First-principles data

gaseous Co(acac)(C4H6), name: (acetylacetonato)(butadiene)cobalt by G0W0@ωB97X-D3(BJ)//ωB97X-D3(BJ) (remark: not checked against measurements; spin-contaminated) => binding energy of occupied level 43 counted down from the HOMO, degenerate levels counted once 31.1 eV